r²SCAN gives orthorhombic TlInPO4F in No. 33 (temperature: 600, phases: crystal) a volume of the crystal at 600 K from ab initio molecular dynamics of 15.75 Å³/atom.
r2SCAN+rVV10 predicts that rhombohedral In2AgNaSe4 in No. 166 (temperature: 600, phases: crystal) has a volume of the crystal at 600 K from ab initio molecular dynamics of 23.91 Å³/atom.